* *CH3C(CH3)O + *O → *CH3C(CH2)O + *OH on Ru(0001): r2SCAN+rVV10//rev-vdW-DF2 (remark: the same calculation in rev-vdW-DF2 missed its lab check; the barrier may be too low, as DFT didn't follow the whole path) reaction barrier referenced to the separately adsorbed reactants 1.04 eV
* the reaction MoF6* + B* → MoF5* + BF* on Mo(111): optB88-vdW//rev-vdW-DF2 (remark: the same calculation in rev-vdW-DF2 missed its lab check; the path may rise further; only an estimate, as no saddle converged) reaction barrier referenced to the separately adsorbed reactants 0.42 eV